First-principles data

r2SCAN meta-GGA predicts that PtPdCaGe2 in I-4m2, #119 has a ΔEf of -0.8 eV atom⁻¹.
r2SCAN meta-GGA gives Ga2ZnBa2 in Immm, #71 an electric field gradient Vzz at Ba of 3.53 ×10²¹ V/m², a (Vxx − Vyy)/Vzz at the Ba site of 0.98, a magnitude of e²qQ/h at the Ba site of 20.2 MHz, a Ba NQR frequency ν_NQR (highest line) of 11.6 MHz, an electric field gradient Vzz at Zn of -7.46 ×10²¹ V/m² and a (Vxx − Vyy)/Vzz at the Zn site of 1.
r2SCAN meta-GGA predicts that CrMo2Ti in F-43m, #216 has a magnetization M of 0.0 μ_B/atom.
r2SCAN meta-GGA gives Nb2Ta3B6 in Cmmm, #65 a Ta 5d partial density of states at the Fermi level per eV per Ta atom of 0.41, a Nb 4d partial density of states at the Fermi level per eV per Nb atom of 0.47 and a B 2p partial density of states at the Fermi level per eV per B atom of 0.061.